Simulation summary

Formula  Symmetry  Method  Result
C4H12N10O8  P-1  r2SCAN+rVV10 shifted to the HSE06 gap  principal refractive index at 589 nm (12° from a) 1.47; refractive index at 589 nm at 21° to the c axis 1.98; refractive index at 589 nm for light polarized at 38° to b 2.72
tetragonal C₄H₈Br₄Si  P4̄2₁c, #114  r2SCAN+rVV10 shifted to the HSE06 gap  ordinary index no at 589 nm (E ⊥ c) 1.77; c-axis refractive index at 589 nm 1.76
tetragonal Al₇Sr₆O₁₆F  I4̄2d, #122  r2SCAN shifted to the HSE06 gap  ordinary index no at 589 nm (E ⊥ c) 1.62; c-axis refractive index at 589 nm 1.61
trigonal Cu₂CaS₂  P3̄m1, #164  r2SCAN shifted to the HSE06 gap  ordinary index no at 589 nm (E ⊥ c) 2.79; c-axis refractive index at 589 nm 2.86
triclinic C₁₂H₁₂HgI₂N₂  P1̄, #2  r2SCAN+rVV10 shifted to the HSE06 gap  principal refractive index at 589 nm (28° from a) 1.84; refractive index at 589 nm at 11° to the c axis 2.03; refractive index at 589 nm for light polarized at 33° to b 2.17
trigonal Ag₂SrSe₂  P3̄m1, #164  r2SCAN+rVV10 shifted to the HSE06 gap  ordinary index no at 589 nm (E ⊥ c) 2.78; c-axis refractive index at 589 nm 2.84
triclinic FeCaP₂O₇  P1̄, #2  r2SCAN+U shifted to the HSE06 gap  refractive index at 589 nm at 19° to the c axis 1.70; refractive index at 589 nm for light polarized at 12° to b 1.71; principal refractive index at 589 nm (15° from a) 1.73
monoclinic ScCuSe₂  P2₁/c, #14  r2SCAN shifted to the HSE06 gap  principal refractive index at 589 nm (28° from a) 3.83; n (E ∥ b, λ = 589 nm) 3.91; refractive index at 589 nm at 15° to the c axis 4.01
monoclinic VCrCa₂O₇  Cm, #8  r2SCAN+U shifted to the HSE06 gap  principal refractive index at 589 nm (35° from a) 1.94; n (E ∥ b, λ = 589 nm) 1.99; refractive index at 589 nm at 47° to the c axis 2.03
MgCdSe2  Pc  r2SCAN+rVV10 shifted to the HSE06 gap  refractive index at 589 nm at 22° to the c axis 2.52; n (E ∥ b, λ = 589 nm) 2.57; principal refractive index at 589 nm (47° from a) 2.62
monoclinic OsTl₂K₂O₆  C2/m, #12  r2SCAN shifted to the HSE06 gap  c-axis refractive index at 589 nm 1.00; refractive index at 589 nm normal to the bc plane 2.48; n (E ∥ b, λ = 589 nm) 3.02
orthorhombic CsLi₂N₃H₆  Cmcm, #63  r2SCAN+rVV10 shifted to the HSE06 gap  refractive index for 589 nm light polarised parallel to the a-axis 1.66; n (E ∥ b, λ = 589 nm) 1.66; c-axis refractive index at 589 nm 1.74